First-principles data

| Formula | Symmetry | Theory | Remark | Energy of mixing from CdHgSTe and ZnHgSTe in the R3m structure [meV/atom] |
|---|---|---|---|---|
| monoclinic ZnCd2Hg3S3Te3 | Cm | r2SCANh | doubtful: it includes the strain energy of another functional's geometry | 1.985 |